First-principles data

binary-encounter-Bethe (BEB) theory on Hartree-Fock orbitals with an ωB97M-V threshold predicts that gaseous NiF(OH) (name: fluoro(hydroxo)nickel) (remark: not checked against measurements; Hartree-Fock's electronic state may differ from DFT's) has a rate coefficient for ionization by electron impact (Maxwell–Boltzmann distribution, k_BT_e = 2 eV) of 4.9e-17 m³/s, a rate coefficient for ionization by electron impact (Maxwell–Boltzmann distribution, k_BT_e = 3 eV) of 5.2e-16 m³/s, a rate coefficient for ionization by electron impact (Maxwell–Boltzmann distribution, k_BT_e = 5 eV) of 4.3e-15 m³/s and a rate coefficient for ionization by electron impact (Maxwell–Boltzmann distribution, k_BT_e = 10 eV) of 2.7e-14 m³/s.
binary-encounter-Bethe (BEB) theory on Hartree-Fock orbitals with an ωB97M-V threshold predicts that gaseous GaCl(NH3) (name: amminechlorogallium) (remark: not checked against measurements) has a rate coefficient for ionization by electron impact (Maxwell–Boltzmann distribution, k_BT_e = 2 eV) of 4.5e-16 m³/s, a rate coefficient for ionization by electron impact (Maxwell–Boltzmann distribution, k_BT_e = 3 eV) of 3.1e-15 m³/s, a rate coefficient for ionization by electron impact (Maxwell–Boltzmann distribution, k_BT_e = 5 eV) of 1.7e-14 m³/s and a rate coefficient for ionization by electron impact (Maxwell–Boltzmann distribution, k_BT_e = 10 eV) of 7.7e-14 m³/s.
binary-encounter-Bethe (BEB) theory on Hartree-Fock orbitals with an ωB97M-V threshold gives gaseous RhO (name: rhodium monoxide) (remark: not checked against measurements; Hartree-Fock's electronic state may differ from DFT's) a rate coefficient for ionization by electron impact (Maxwell–Boltzmann distribution, k_BT_e = 2 eV) of 2.9e-16 m³/s, a rate coefficient for ionization by electron impact (Maxwell–Boltzmann distribution, k_BT_e = 3 eV) of 2.1e-15 m³/s, a rate coefficient for ionization by electron impact (Maxwell–Boltzmann distribution, k_BT_e = 5 eV) of 1.2e-14 m³/s and a rate coefficient for ionization by electron impact (Maxwell–Boltzmann distribution, k_BT_e = 10 eV) of 5.5e-14 m³/s.
binary-encounter-Bethe (BEB) theory on Hartree-Fock orbitals with an ωB97M-V threshold gives gaseous Fe(CO)4(CNMe) (name: tetracarbonyl(methyl isocyanide)iron) (remark: not checked against measurements; its ionization threshold is unsure; Hartree-Fock's electronic state may differ from DFT's) a rate coefficient for ionization by electron impact (Maxwell–Boltzmann distribution, k_BT_e = 2 eV) of 6.2e-16 m³/s, a rate coefficient for ionization by electron impact (Maxwell–Boltzmann distribution, k_BT_e = 3 eV) of 3.4e-15 m³/s, a rate coefficient for ionization by electron impact (Maxwell–Boltzmann distribution, k_BT_e = 5 eV) of 1.9e-14 m³/s and a rate coefficient for ionization by electron impact (Maxwell–Boltzmann distribution, k_BT_e = 10 eV) of 1e-13 m³/s.
binary-encounter-Bethe (BEB) theory on Hartree-Fock orbitals with an ωB97M-V threshold predicts that gaseous Zn(NMe2) (name: (dimethylamido)zinc) (remark: not checked against measurements) has a rate coefficient for ionization by electron impact (Maxwell–Boltzmann distribution, k_BT_e = 2 eV) of 7e-16 m³/s, a rate coefficient for ionization by electron impact (Maxwell–Boltzmann distribution, k_BT_e = 3 eV) of 3.9e-15 m³/s, a rate coefficient for ionization by electron impact (Maxwell–Boltzmann distribution, k_BT_e = 5 eV) of 1.9e-14 m³/s and a rate coefficient for ionization by electron impact (Maxwell–Boltzmann distribution, k_BT_e = 10 eV) of 8.4e-14 m³/s.
binary-encounter-Bethe (BEB) theory on Hartree-Fock orbitals with an ωB97M-V threshold predicts that gaseous CF3CF2CHF2 (name: 1,1,1,2,2,3,3-heptafluoropropane) (remark: not checked against measurements; its ionization threshold is unsure) has a rate coefficient for ionization by electron impact (Maxwell–Boltzmann distribution, k_BT_e = 2 eV) of 1.5e-17 m³/s, a rate coefficient for ionization by electron impact (Maxwell–Boltzmann distribution, k_BT_e = 3 eV) of 2.5e-16 m³/s, a rate coefficient for ionization by electron impact (Maxwell–Boltzmann distribution, k_BT_e = 5 eV) of 3.4e-15 m³/s and a rate coefficient for ionization by electron impact (Maxwell–Boltzmann distribution, k_BT_e = 10 eV) of 3.3e-14 m³/s.
binary-encounter-Bethe (BEB) theory on Hartree-Fock orbitals with an ωB97M-V threshold predicts that gaseous Ta(NtBu) (name: (tert-butylimido)tantalum) (remark: not checked against measurements; its ionization threshold is unsure; Hartree-Fock's electronic state may differ from DFT's) has a rate coefficient for ionization by electron impact (Maxwell–Boltzmann distribution, k_BT_e = 2 eV) of 1.5e-15 m³/s, a rate coefficient for ionization by electron impact (Maxwell–Boltzmann distribution, k_BT_e = 3 eV) of 7.7e-15 m³/s, a rate coefficient for ionization by electron impact (Maxwell–Boltzmann distribution, k_BT_e = 5 eV) of 3.6e-14 m³/s and a rate coefficient for ionization by electron impact (Maxwell–Boltzmann distribution, k_BT_e = 10 eV) of 1.5e-13 m³/s.
binary-encounter-Bethe (BEB) theory on Hartree-Fock orbitals with an ωB97M-V threshold gives gaseous SiH2(OH)2 (name: dihydroxysilane) (remark: not checked against measurements) a rate coefficient for ionization by electron impact (Maxwell–Boltzmann distribution, k_BT_e = 2 eV) of 6.6e-17 m³/s, a rate coefficient for ionization by electron impact (Maxwell–Boltzmann distribution, k_BT_e = 3 eV) of 7.4e-16 m³/s, a rate coefficient for ionization by electron impact (Maxwell–Boltzmann distribution, k_BT_e = 5 eV) of 6.2e-15 m³/s and a rate coefficient for ionization by electron impact (Maxwell–Boltzmann distribution, k_BT_e = 10 eV) of 3.9e-14 m³/s.
binary-encounter-Bethe (BEB) theory on Hartree-Fock orbitals with an ωB97M-V threshold predicts that gaseous Ga(NHMe)3 (name: tris(methylamido)gallium) (remark: not checked against measurements) has a rate coefficient for ionization by electron impact (Maxwell–Boltzmann distribution, k_BT_e = 2 eV) of 7.6e-16 m³/s, a rate coefficient for ionization by electron impact (Maxwell–Boltzmann distribution, k_BT_e = 3 eV) of 4.8e-15 m³/s, a rate coefficient for ionization by electron impact (Maxwell–Boltzmann distribution, k_BT_e = 5 eV) of 2.7e-14 m³/s and a rate coefficient for ionization by electron impact (Maxwell–Boltzmann distribution, k_BT_e = 10 eV) of 1.3e-13 m³/s.
binary-encounter-Bethe (BEB) theory on Hartree-Fock orbitals with an ωB97M-V threshold predicts that gaseous SiHClI (name: chloroiodosilyl radical) (remark: not checked against measurements) has a rate coefficient for ionization by electron impact (Maxwell–Boltzmann distribution, k_BT_e = 2 eV) of 5.1e-16 m³/s, a rate coefficient for ionization by electron impact (Maxwell–Boltzmann distribution, k_BT_e = 3 eV) of 3.7e-15 m³/s, a rate coefficient for ionization by electron impact (Maxwell–Boltzmann distribution, k_BT_e = 5 eV) of 2.1e-14 m³/s and a rate coefficient for ionization by electron impact (Maxwell–Boltzmann distribution, k_BT_e = 10 eV) of 9.7e-14 m³/s.
binary-encounter-Bethe (BEB) theory on Hartree-Fock orbitals with an ωB97M-V threshold gives gaseous MnOF (name: fluorooxomanganese) (remark: not checked against measurements; its ionization threshold is unsure; Hartree-Fock's electronic state may differ from DFT's; spin-contaminated) a rate coefficient for ionization by electron impact (Maxwell–Boltzmann distribution, k_BT_e = 2 eV) of 5.5e-17 m³/s, a rate coefficient for ionization by electron impact (Maxwell–Boltzmann distribution, k_BT_e = 3 eV) of 5.4e-16 m³/s, a rate coefficient for ionization by electron impact (Maxwell–Boltzmann distribution, k_BT_e = 5 eV) of 4.3e-15 m³/s and a rate coefficient for ionization by electron impact (Maxwell–Boltzmann distribution, k_BT_e = 10 eV) of 2.7e-14 m³/s.
binary-encounter-Bethe (BEB) theory on Hartree-Fock orbitals with an ωB97M-V threshold predicts that gaseous NiF(acac) (name: (acetylacetonato)fluoronickel) (remark: not checked against measurements; its ionization threshold is unsure; Hartree-Fock's electronic state may differ from DFT's) has a rate coefficient for ionization by electron impact (Maxwell–Boltzmann distribution, k_BT_e = 2 eV) of 2.3e-16 m³/s, a rate coefficient for ionization by electron impact (Maxwell–Boltzmann distribution, k_BT_e = 3 eV) of 1.9e-15 m³/s, a rate coefficient for ionization by electron impact (Maxwell–Boltzmann distribution, k_BT_e = 5 eV) of 1.4e-14 m³/s and a rate coefficient for ionization by electron impact (Maxwell–Boltzmann distribution, k_BT_e = 10 eV) of 8.5e-14 m³/s.